## I-terminated Ge(100)-(2×1) (one I per dimer atom), etch step (*Ge)2(*GeI)GeI + HI(g) → (*Ge)2GeI2 + *GeHI (HI breaking the Ge-Ge dimer bond), 1.28 nm² supercell
rev-vdW-DF2//r2SCAN+rVV10 results
remark: not checked against measurements
energy of adsorption before reaction (negative = favourable): -0.23 eV
energy change on forming the product from the separated reactants: 0.85 eV

## hydroxylated α-cristobalite SiO$_2$(101) (single silanols, 4.9 OH/nm²), reaction O-BEt2* + NH3 → O-BEt(NH2)* + C2H6 (co-reactant's ligand exchange; following O-H* + BEt3 → O-BEt2* + C2H6; the grafted B is bonded to one O of the surface), 1.63 nm² surface cell
rev-vdW-DF2//r2SCAN+rVV10 results
remark: not checked against measurements
pre-reaction adsorption energy (negative = energetically favorable): -0.87 eV
E$_{rxn}$ (non-interacting reactants to non-interacting products): -1.17 eV
reaction energy from separated reactants to separated products at the most favorable site found: -1.29 eV
relative energy of the adsorbed product state before desorption (separated reactants = 0): -1.14 eV
energy cost of releasing the product molecule from the surface into the gas phase: -0.04 eV